Simulation summary

Fe3Rh5Si2 in P4/mbm | r²SCAN | net moment: 1.20 μB per atom